r2SCAN+rVV10 predicts that tetragonal Rb$_{2}$BiInTe$_{4}$ (space group I$\bar{4}$2m) has an effective mass of holes in the a–b plane of 1.1 m0 and a m*$_{h}$,∥c of 0.26 m0.
DFT (r2SCAN) gives orthorhombic HfMn$_{5}$Al$_{7}$ (space group Imm2) an average Bader volume of Hf of 15.9 Å^3, an average Bader volume of Mn of 17.1 Å^3 and an average Bader volume of Al of 12.7 Å^3.